Relaxed structures from a DFT study of W on In's site near the interface of amorphous HfO2 on amorphous In3GaZn2O8

They can include metastable forms and reference structures, such as a clean host or a free molecule. Learned potentials proposed many of the starting structures, and made any amorphous part.

A periodic cell (Ga10Hf40In29O160WZn20, charge +1), relaxed in r2SCAN:
260
Lattice="11 0 0 0 11 0 0 0 26.6804" pbc="T T T"
O 6.026 8.348 0.009
In 1.748 9.145 0.222
O 4.243 5.672 0.327
O 5.041 0.029 0.532
W 9.602 1.756 0.745
O 3.468 8.152 0.696
Ga 0.806 3.998 0.841
O 10.504 5.317 0.92
O 0.382 7.67 1.059
Zn 5.037 1.89 1.173
O 6.893 5.249 1.406
Zn 6.84 7.235 1.405
O 0.457 2.292 1.547
O 8.79 7.29 1.514
O 7.616 9.868 1.456
O 8.824 3.131 1.55
In 9.682 9.314 1.751
O 0.717 10.054 1.805
In 4.874 9.409 1.872
In 1.863 0.816 1.987
In 3.574 6.404 2.125
O 9.532 0.591 2.17
O 1.813 4.896 2.187
In 8.815 5.186 2.253
O 3.474 2.108 2.432
Ga 0.662 6.425 2.412
Zn 7.249 0.367 2.609
O 6.312 2.169 2.706
Zn 6.019 4.126 2.717
O 5.337 7.499 2.763
O 3.189 10.289 2.822
O 2.032 7.34 3.272
Zn 2.944 3.653 3.466
O 4.472 4.949 3.542
O 10.323 5.982 3.642
O 5.755 10.457 3.576
Zn 4.27 0.736 3.754
In 1.573 9.327 3.801
O 10.204 9.225 3.874
O 7.694 4.58 4.009
O 1.125 0.568 4.149
Zn 7.52 2.51 4.234
In 10.773 3.585 4.274
In 10.074 0.358 4.452
O 8.028 0.589 4.57
In 5.597 6.524 4.675
In 9.384 7.505 4.743
O 7.337 7.844 4.795
O 1.821 3.636 5.08
In 6.713 9.773 5.305
O 3.693 1.36 5.429
O 3.813 6.812 5.803
O 9.849 4.406 5.924
O 1.834 9.01 5.856
Ga 8.013 4.644 6.047
In 1.683 1.417 6.117
O 7.177 2.952 6.092
In 2.631 5.153 6.345
O 6.354 5.513 6.304
O 4.785 9.574 6.339
O 10.741 0.236 6.495
O 9.873 7.999 6.653
Ga 3.37 8.375 6.665
Ga 4.285 0.3 6.834
Zn 5.467 3.386 7.035
Zn 0.298 9.309 6.975
O 7.55 10.284 7.119
In 7.634 1.324 7.348
O 5.532 1.419 7.511
O 3.867 4.18 7.615
O 1.071 5.644 7.552
O 2.703 0.292 7.733
In 10.647 4.12 7.847
O 8.517 5.351 7.849
O 0.954 2.395 7.919
Ga 9.075 7.119 8.029
O 9.174 2.412 8.188
Zn 6.454 6 8.177
O 3.023 8.098 8.492
In 10.511 0.701 8.574
O 7.474 7.678 8.775
O 6.305 3.954 8.872
O 0.565 9.812 8.863
Zn 1.429 6.794 9.064
In 7.052 9.734 9.126
O 10.387 7.099 9.311
Zn 2.116 2.124 9.437
Zn 5.382 1.287 9.522
In 2.663 9.988 9.458
O 7.27 0.971 9.57
O 4.891 10.355 9.616
In 8.128 3.635 9.727
In 4.365 4.458 9.69
O 9.132 10.081 9.717
O 5.386 6.375 9.79
O 3.991 2.452 9.944
O 10.181 4.36 9.898
O 2.706 5.708 10.254
Ga 10.539 8.878 10.289
O 10.507 1.289 10.538
O 2.301 0.561 10.729
In 3.82 7.416 10.666
O 1.267 7.975 10.753
Ga 9.867 6.046 10.865
In 7.031 7.141 11.062
In 8.589 0.633 11.192
O 1.68 3.065 11.228
O 8.065 5.354 11.182
O 6.603 9.147 11.178
O 9.167 7.765 11.374
O 3.473 9.175 11.631
Ga 5.099 10.15 11.607
O 8.479 2.756 11.661
In 10.636 3.11 11.676
Zn 0.798 0.438 11.904
In 3.563 1.981 11.993
O 4.089 4.128 12.086
In 2.076 4.901 12.131
O 10.855 9.755 12.104
O 5.432 0.933 12.191
O 10.908 5.328 12.23
O 5.292 6.869 12.467
In 1.392 8.389 12.807
Zn 8.111 4.254 12.899
O 8.076 10.785 12.992
In 9.155 8.89 13.149
O 10.785 1.563 13.171
Ga 5.02 5.208 13.217
O 2.297 6.541 13.456
O 2.571 0.997 13.56
O 6.434 4.191 13.744
O 5.192 9.909 13.664
O 10.7 7.617 13.942
O 1.229 3.938 13.958
O 7.696 7.737 14.013
Zn 5.833 8.082 13.961
Hf 6.376 0.461 14.197
O 9.28 4.649 14.381
Hf 0.081 5.699 14.402
Zn 3.382 10.401 14.374
Zn 9.778 0.747 14.701
Hf 1.173 2.075 14.704
O 2.257 8.809 14.733
O 5.207 1.98 15.031
O 4.351 5.351 14.963
O 8.08 0.411 15.39
Hf 3.133 6.997 15.393
O 0.479 10.97 15.375
Zn 8.307 6.77 15.519
O 10.428 2.438 15.69
Hf 5.841 3.943 15.713
O 4.895 8.022 15.665
O 1.534 5.873 15.956
O 2.482 2.439 16.21
O 5.842 10.81 16.158
O 7.504 2.827 16.308
O 6.98 5.484 16.343
O 10.021 6.018 16.252
O 3.11 10.784 16.315
Hf 9.263 3.922 16.383
Hf 1.363 9.768 16.653
Hf 4.347 1.276 16.811
O 7.638 7.986 17.02
Hf 5.809 8.979 17.192
Hf 7.784 0.954 17.303
O 4.708 3.452 17.309
O 2.522 7.868 17.332
O 10.81 8.335 17.371
O 0.113 4.138 17.591
O 9.481 10.712 17.639
Hf 0.633 6.468 17.692
Hf 1.989 3.353 17.897
O 9.217 2.094 18.246
O 8.615 4.671 18.18
O 5.927 1.309 18.282
Hf 7.071 6.048 18.318
Hf 9.035 8.842 18.309
O 5.305 7.412 18.408
O 4.503 9.92 18.548
O 7.228 10.071 18.523
O 1.291 10.693 18.474
O 3.357 1.938 18.66
O 2.184 5.186 18.747
O 0.878 2.156 19.106
Hf 10.474 0.579 19.215
Hf 3.585 8.166 19.329
Hf 5.223 3.034 19.397
Hf 10.029 3.689 19.399
O 5.991 4.847 19.358
O 10.666 5.884 19.503
O 8.336 7.215 19.465
O 1.459 7.722 19.727
O 10.009 9.496 19.983
Hf 5.91 10.744 20.042
Hf 2.493 0.688 20.056
O 6.818 2.416 20.435
Hf 1.514 5.779 20.636
O 4.495 1.053 20.719
O 9.803 1.953 20.678
O 8.685 4.533 20.679
O 3.609 6.619 20.653
O 2.719 9.715 20.717
O 0.628 0.196 20.998
O 0.451 4 21.037
O 5.116 9.091 20.95
O 4.277 3.7 21.115
Hf 9.287 6.368 21.108
Hf 0.708 9.083 21.162
O 7.335 10.691 21.425
O 2.274 1.938 21.702
Hf 7.479 3.482 21.899
O 0.096 6.986 21.879
Hf 0.281 2.157 22.059
O 7.99 7.595 22.088
Hf 4.388 5.502 22.18
O 6.398 5.173 22.393
O 2.26 5.61 22.521
Hf 4.104 2.165 22.622
Hf 3.92 9.143 22.59
Hf 8.165 9.495 22.666
O 1.967 8.567 22.812
O 10.191 9.378 22.775
O 8.863 5.363 23.02
O 4.175 0.057 23.144
O 6.176 2.31 23.145
O 8.913 2.583 23.158
O 4.805 7.346 23.267
O 4.058 4.061 23.612
O 0.598 0.653 23.734
O 0.414 3.235 23.808
Hf 7.24 6.535 23.791
Hf 1.345 6.855 23.788
O 8.613 10.868 24.246
O 7.233 8.6 24.304
Hf 7.519 1.69 24.488
Hf 9.678 4.219 24.477
O 3.19 1.89 24.586
Hf 10.527 10.191 24.628
O 10.939 5.869 24.875
O 3.814 9.201 24.874
O 6.17 0.206 24.975
O 2.81 6.322 25.017
O 5.771 5.802 25.061
O 0.589 8.465 25.2
Hf 4.122 0.144 25.277
Hf 1.157 1.884 25.266
O 7.915 3.502 25.283
O 8.427 6.155 25.447
Hf 3.804 4.259 25.583
Hf 4.478 7.343 25.59
O 10.448 3.024 26.116
Hf 7.298 9.856 26.065
O 10.729 0.563 26.189
O 9.295 9.085 26.154
O 2.052 3.566 26.254
Zn 6.685 4.541 26.325
Hf 10.018 7.059 26.303
O 2.316 0.241 26.414
O 5.218 3.082 26.364
O 8.148 1.046 26.531

A periodic cell (Ga10Hf40In29O160WZn20, net moment 1 μB), relaxed in r2SCAN:
260
Lattice="11 0 0 0 11 0 0 0 26.6804" pbc="T T T"
In 1.751 9.137 0.227
O 4.242 5.663 0.314
O 5.037 0.023 0.517
W 9.595 1.75 0.735
O 3.477 8.148 0.68
Ga 0.807 4.004 0.844
O 10.481 5.292 0.882
O 0.412 7.634 1.045
Zn 5.035 1.886 1.176
O 6.897 5.246 1.402
Zn 6.845 7.237 1.411
O 7.612 9.866 1.446
O 0.457 2.284 1.509
O 8.823 3.122 1.546
O 8.799 7.289 1.487
In 9.675 9.31 1.765
O 0.708 10.042 1.792
In 4.87 9.409 1.872
In 1.849 0.81 1.999
In 3.587 6.398 2.121
O 9.533 0.584 2.153
O 1.815 4.897 2.18
In 8.822 5.185 2.25
O 3.463 2.106 2.424
Ga 0.683 6.429 2.433
Zn 7.242 0.355 2.619
O 6.311 2.165 2.695
Zn 6.03 4.128 2.732
O 5.342 7.498 2.746
O 3.178 10.284 2.81
O 2.055 7.345 3.278
Zn 2.946 3.648 3.477
O 4.47 4.946 3.542
O 10.334 5.969 3.628
O 5.742 10.449 3.57
Zn 4.268 0.733 3.747
In 1.568 9.327 3.815
O 10.216 9.225 3.88
O 7.703 4.558 4
O 1.132 0.561 4.144
Zn 7.53 2.496 4.228
In 10.748 3.557 4.272
In 10.072 0.371 4.458
O 8.017 0.573 4.566
In 5.581 6.534 4.688
In 9.385 7.5 4.754
O 7.328 7.823 4.808
O 1.809 3.619 5.081
In 6.713 9.758 5.31
O 3.692 1.362 5.42
O 3.803 6.807 5.822
O 9.853 4.413 5.923
O 1.843 9.027 5.873
Ga 8.016 4.649 6.032
In 1.683 1.433 6.115
O 7.188 2.95 6.087
In 2.615 5.145 6.345
O 6.334 5.48 6.306
O 4.785 9.58 6.364
O 10.753 0.249 6.499
O 9.879 8.015 6.667
Ga 3.374 8.377 6.676
Ga 4.288 0.314 6.828
Zn 5.474 3.411 7.019
Zn 0.297 9.321 6.979
O 7.554 10.284 7.134
In 7.634 1.325 7.338
O 5.53 1.437 7.512
O 3.849 4.16 7.616
O 1.062 5.646 7.561
O 2.713 0.332 7.748
In 10.635 4.125 7.849
O 8.516 5.359 7.845
O 0.946 2.405 7.929
Ga 9.075 7.126 8.028
O 9.166 2.42 8.198
Zn 6.458 6.003 8.171
O 3.021 8.107 8.512
In 10.508 0.714 8.573
O 7.473 7.678 8.789
O 6.299 3.966 8.875
O 0.566 9.824 8.875
Zn 1.418 6.797 9.066
In 7.052 9.74 9.13
O 10.379 7.104 9.321
Zn 2.127 2.13 9.43
In 2.662 10.011 9.449
Zn 5.378 1.296 9.511
O 7.265 0.98 9.579
O 4.881 10.364 9.636
In 8.119 3.633 9.731
In 4.357 4.466 9.677
O 9.129 10.082 9.735
O 5.378 6.383 9.787
O 10.172 4.366 9.906
O 3.994 2.46 9.959
O 2.703 5.712 10.258
Ga 10.539 8.881 10.293
O 10.502 1.291 10.543
In 3.81 7.436 10.64
O 2.305 0.568 10.741
O 1.258 7.969 10.763
Ga 9.861 6.049 10.871
In 7.025 7.146 11.05
In 8.582 0.636 11.195
O 1.678 3.069 11.234
O 8.059 5.357 11.19
O 6.601 9.155 11.188
O 9.162 7.765 11.386
Ga 5.092 10.154 11.613
O 8.478 2.759 11.672
In 10.633 3.113 11.67
O 3.467 9.173 11.66
Zn 0.792 0.441 11.897
In 3.563 1.986 11.998
O 4.082 4.13 12.102
In 2.075 4.908 12.13
O 10.858 9.757 12.115
O 5.431 0.935 12.213
O 10.906 5.332 12.239
O 5.3 6.87 12.473
In 1.402 8.395 12.809
Zn 8.112 4.261 12.902
O 8.082 10.794 13.004
O 10.79 1.567 13.173
Ga 5.023 5.21 13.219
In 9.158 8.894 13.154
O 2.287 6.54 13.471
O 2.578 1.004 13.574
O 5.195 9.909 13.677
O 6.435 4.191 13.752
O 1.232 3.943 13.968
O 10.706 7.624 13.953
O 7.701 7.758 14.039
Zn 5.835 8.08 13.959
Hf 6.377 0.461 14.197
O 9.278 4.661 14.387
Hf 0.088 5.706 14.404
Zn 3.384 10.403 14.374
Zn 9.776 0.748 14.692
Hf 1.173 2.081 14.702
O 2.26 8.812 14.743
O 5.211 1.982 15.04
O 4.353 5.353 14.97
O 8.082 0.417 15.397
Hf 3.135 6.997 15.396
O 0.476 10.97 15.379
Zn 8.316 6.769 15.523
O 10.425 2.438 15.69
Hf 5.841 3.945 15.717
O 4.898 8.021 15.669
O 1.54 5.872 15.964
O 2.482 2.437 16.212
O 5.845 10.812 16.165
O 7.505 2.832 16.315
O 6.98 5.489 16.344
O 10.028 6.022 16.259
O 3.112 10.785 16.318
Hf 9.267 3.924 16.381
Hf 1.364 9.77 16.65
Hf 4.349 1.276 16.813
O 7.641 7.985 17.026
Hf 5.813 8.979 17.191
Hf 7.786 0.956 17.305
O 4.703 3.454 17.312
O 2.527 7.867 17.337
O 10.813 8.338 17.372
O 0.118 4.134 17.59
O 9.483 10.713 17.641
Hf 0.638 6.47 17.695
Hf 1.994 3.353 17.897
O 9.22 2.093 18.25
O 8.619 4.673 18.175
O 5.929 1.311 18.285
Hf 7.077 6.049 18.318
Hf 9.038 8.843 18.31
O 5.309 7.414 18.411
O 4.506 9.92 18.547
O 7.231 10.072 18.524
O 1.293 10.693 18.474
O 3.359 1.937 18.661
O 2.188 5.186 18.747
O 0.882 2.155 19.105
Hf 10.478 0.579 19.217
Hf 3.587 8.167 19.328
Hf 5.226 3.036 19.4
Hf 10.034 3.687 19.398
O 5.99 4.85 19.352
O 10.669 5.881 19.5
O 8.344 7.214 19.464
O 1.459 7.721 19.725
O 10.009 9.498 19.983
Hf 5.912 10.744 20.042
Hf 2.495 0.688 20.057
O 6.822 2.424 20.436
Hf 1.517 5.778 20.637
O 3.612 6.619 20.649
O 4.498 1.054 20.717
O 9.807 1.952 20.679
O 8.682 4.529 20.666
O 2.722 9.714 20.713
O 5.12 9.093 20.95
O 0.632 0.193 20.998
O 0.452 4.001 21.034
O 4.272 3.701 21.11
Hf 9.292 6.36 21.108
Hf 0.71 9.082 21.162
O 7.34 10.691 21.419
O 2.275 1.939 21.699
Hf 7.487 3.485 21.904
O 0.1 6.983 21.875
Hf 0.282 2.155 22.066
O 7.999 7.59 22.08
Hf 4.389 5.504 22.18
O 6.399 5.172 22.386
O 2.262 5.609 22.517
Hf 4.105 2.166 22.623
Hf 3.922 9.142 22.592
Hf 8.173 9.492 22.658
O 1.97 8.566 22.806
O 10.198 9.372 22.768
O 8.861 5.348 23.004
O 4.169 0.059 23.136
O 6.177 2.307 23.137
O 8.917 2.578 23.157
O 4.807 7.343 23.257
O 4.062 4.061 23.606
O 0.594 0.654 23.729
O 0.419 3.239 23.802
Hf 7.245 6.532 23.789
Hf 1.347 6.854 23.79
O 8.618 10.864 24.233
O 7.238 8.597 24.288
Hf 7.52 1.684 24.485
Hf 9.677 4.219 24.482
O 3.19 1.893 24.581
Hf 10.528 10.183 24.63
O 10.942 5.866 24.862
O 3.825 9.198 24.859
O 6.171 0.198 24.959
O 2.814 6.318 25.006
O 5.778 5.8 25.053
O 0.595 8.46 25.195
Hf 4.12 0.143 25.275
Hf 1.15 1.875 25.272
O 7.901 3.506 25.268
O 8.44 6.148 25.425
Hf 3.796 4.25 25.578
Hf 4.485 7.339 25.587
O 10.428 2.997 26.085
O 9.295 9.078 26.14
Hf 7.299 9.851 26.06
O 10.727 0.543 26.182
O 2.037 3.571 26.241
Zn 6.675 4.532 26.329
Hf 10.024 7.054 26.305
O 2.312 0.236 26.397
O 5.21 3.072 26.354
O 8.138 1.043 26.515
O 6.039 8.336 26.666

A periodic cell (Ga10Hf40In29O160WZn20, charge +3), relaxed in HSE06:
260
Lattice="11 0 0 0 11 0 0 0 26.6804" pbc="T T T"
O 5.981 8.365 0.039
In 1.715 9.156 0.225
O 4.136 5.649 0.399
O 5.008 0.007 0.576
Ga 0.728 4.055 0.743
O 3.398 8.136 0.722
W 9.581 1.802 0.768
O 10.471 5.419 0.897
O 0.29 7.774 1.126
Zn 5.13 1.865 1.243
O 6.9 5.228 1.405
Zn 6.791 7.202 1.381
O 7.644 9.927 1.433
O 8.734 7.345 1.506
O 8.94 3.218 1.63
O 0.488 2.383 1.667
In 9.671 9.375 1.739
O 0.723 10.143 1.807
In 1.95 0.844 1.919
In 4.806 9.343 1.858
O 9.538 0.656 2.172
In 3.542 6.24 2.241
O 1.518 4.759 2.35
In 8.798 5.285 2.279
Ga 0.552 6.419 2.398
O 3.598 1.998 2.537
Zn 7.207 0.325 2.663
O 6.476 2.205 2.75
Zn 6.099 4.115 2.754
O 5.279 7.421 2.752
O 3.112 10.222 2.85
O 1.994 7.227 3.24
O 5.723 10.348 3.541
O 4.527 4.845 3.647
In 0.526 3.281 3.686
O 10.238 6.068 3.671
In 1.492 9.197 3.651
O 10.252 9.317 3.841
Zn 4.212 0.489 3.853
O 7.569 5.002 4.038
O 1.084 1.139 4.094
Zn 3.565 3.183 4.085
Zn 7.845 2.457 4.166
In 10.082 0.499 4.488
O 9.754 2.703 4.486
O 8.006 0.417 4.596
In 5.667 6.536 4.65
In 9.361 7.626 4.705
O 7.331 7.898 4.851
O 1.975 3.65 5.162
In 6.728 9.807 5.321
O 3.744 1.463 5.422
O 3.812 6.907 5.682
O 1.865 9.224 5.674
Ga 7.838 4.724 5.867
O 7.18 3.003 5.962
In 1.704 1.409 6.172
In 2.678 5.278 6.344
O 4.778 9.71 6.279
O 6.275 5.577 6.392
O 10.836 0.26 6.455
Ga 3.355 8.498 6.501
O 9.946 8.119 6.578
Ga 4.344 0.398 6.907
Zn 0.395 9.357 6.933
O 9.159 5.348 6.962
Zn 5.528 3.505 7.081
O 7.488 10.353 7.175
In 7.645 1.391 7.284
O 5.573 1.555 7.527
O 1.054 5.602 7.498
O 3.905 4.311 7.626
O 2.757 0.332 7.772
Ga 9.236 7.034 7.839
O 0.998 2.392 7.931
In 10.711 4.063 7.857
O 9.258 2.438 7.986
Zn 6.274 6.14 8.221
O 2.866 8.164 8.243
In 10.507 0.721 8.528
O 7.611 7.497 8.611
O 6.415 4.179 8.839
O 0.522 9.851 8.839
Zn 1.505 6.821 9.018
In 7.094 9.55 9.065
O 10.414 7.031 9.25
Zn 2.216 2.044 9.398
In 2.666 9.851 9.489
O 5.099 10.375 9.529
Zn 5.477 1.291 9.556
O 7.402 1.369 9.593
In 4.365 4.513 9.696
O 9.058 10.091 9.688
In 8.061 3.446 9.816
O 10.022 4.327 9.811
O 4.071 2.491 9.931
O 5.302 6.479 9.899
Ga 10.511 8.867 10.223
O 2.675 5.712 10.257
O 10.471 1.281 10.49
O 2.349 0.509 10.683
O 1.297 8.084 10.692
Ga 9.811 5.993 10.807
In 7.004 7.052 11.134
O 6.676 9.066 11.133
In 8.589 0.603 11.194
O 1.669 3.019 11.176
O 8.034 5.295 11.214
In 3.763 7.233 11.18
O 9.166 7.723 11.294
O 3.577 9.211 11.485
Ga 5.2 10.127 11.537
In 10.637 3.068 11.661
Zn 0.805 0.42 11.827
O 8.534 2.716 11.77
In 3.592 1.954 11.951
O 5.468 0.913 12.13
O 4.072 4.129 12.077
In 2.038 4.831 12.116
O 10.799 9.746 12.051
O 10.88 5.27 12.16
O 5.385 6.805 12.589
In 1.29 8.362 12.779
Zn 8.039 4.204 12.934
O 8.061 10.743 12.969
O 10.842 1.522 13.142
O 2.598 6.646 13.139
In 9.119 8.853 13.071
Ga 4.964 5.144 13.295
O 2.621 1.021 13.534
O 5.217 9.905 13.633
O 6.372 4.12 13.793
O 10.675 7.526 13.835
O 1.216 3.952 13.924
O 7.73 7.728 14.026
Zn 5.881 8.108 14.029
Hf 6.379 0.463 14.199
Zn 3.381 10.39 14.332
O 9.207 4.596 14.404
Hf 10.96 5.615 14.366
O 2.23 8.8 14.629
Zn 9.804 0.756 14.703
Hf 1.196 2.05 14.687
O 4.296 5.338 15.012
O 5.198 1.951 15.066
O 8.082 0.471 15.363
Hf 3.123 7.046 15.353
O 0.509 10.986 15.382
O 10.455 2.465 15.647
Zn 8.267 6.766 15.567
O 4.88 8.034 15.683
Hf 5.812 3.932 15.77
O 1.471 5.948 15.793
O 2.471 2.406 16.218
O 9.988 5.988 16.23
O 5.877 10.8 16.169
O 3.127 10.734 16.287
O 7.472 2.833 16.358
Hf 9.25 3.883 16.419
O 6.925 5.494 16.377
Hf 1.368 9.767 16.68
Hf 4.334 1.243 16.828
O 7.627 7.988 17.051
O 2.459 7.862 17.243
Hf 5.8 8.982 17.222
Hf 7.768 0.949 17.298
O 4.657 3.428 17.336
O 10.784 8.326 17.372
O 0.129 4.155 17.575
Hf 0.625 6.45 17.613
O 9.451 10.721 17.658
Hf 2.006 3.348 17.897
O 9.241 2.126 18.198
O 8.623 4.7 18.188
O 5.918 1.298 18.3
Hf 7.057 6.052 18.348
Hf 9.032 8.846 18.337
O 5.298 7.428 18.442
O 7.212 10.068 18.545
O 1.281 10.71 18.476
O 4.491 9.936 18.556
O 3.348 1.921 18.672
O 2.164 5.213 18.702
O 0.883 2.179 19.116
Hf 10.47 0.609 19.206
Hf 5.212 3.019 19.417
Hf 10.037 3.725 19.398
O 5.99 4.824 19.357
Hf 3.628 8.195 19.426
O 10.675 5.93 19.49
O 8.316 7.234 19.497
O 1.513 7.775 19.764
O 10.017 9.515 19.993
Hf 5.889 10.752 20.047
Hf 2.473 0.713 20.084
O 6.808 2.409 20.452
Hf 1.512 5.821 20.607
O 4.48 1.061 20.74
O 9.796 1.988 20.655
O 8.688 4.559 20.688
O 3.614 6.587 20.657
O 2.701 9.765 20.774
O 5.052 9.072 20.942
O 0.603 0.235 21.002
O 0.444 4.03 21.03
O 4.286 3.7 21.141
Hf 9.278 6.396 21.118
Hf 0.704 9.113 21.18
O 7.274 10.665 21.459
O 2.262 1.957 21.73
Hf 7.459 3.513 21.89
O 0.089 7.026 21.873
Hf 0.265 2.194 22.042
O 7.986 7.617 22.128
Hf 4.356 5.501 22.212
O 6.37 5.194 22.416
O 2.231 5.635 22.514
Hf 4.1 2.174 22.635
Hf 3.906 9.161 22.639
Hf 8.148 9.513 22.701
O 1.964 8.584 22.844
O 10.178 9.413 22.818
O 8.824 5.391 23.031
O 4.182 0.07 23.186
O 6.17 2.343 23.163
O 8.89 2.62 23.153
O 4.808 7.357 23.293
O 4.029 4.06 23.631
O 0.577 0.683 23.755
O 0.387 3.26 23.815
Hf 7.175 6.568 23.799
Hf 1.321 6.868 23.782
O 7.194 8.638 24.323
O 8.59 10.909 24.278
Hf 7.509 1.728 24.492
Hf 9.659 4.261 24.458
O 3.189 1.906 24.62
Hf 10.504 10.233 24.649
O 10.901 5.913 24.882
O 3.806 9.216 24.907
O 6.163 0.26 25.038
O 2.779 6.33 25.021
O 5.706 5.8 25.125
Hf 1.158 1.932 25.24
O 0.563 8.503 25.228
Hf 4.119 0.161 25.311
O 7.94 3.532 25.293
O 8.38 6.227 25.443
Hf 3.826 4.242 25.609
Hf 4.405 7.345 25.643
Hf 7.259 9.864 26.081
O 10.722 0.66 26.236
O 10.486 3.093 26.168
O 9.277 9.145 26.155
O 2.061 3.582 26.285
Zn 6.687 4.535 26.328
Hf 9.966 7.114 26.3
O 2.304 0.264 26.445
O 5.221 3.074 26.42
O 8.135 1.172 26.568
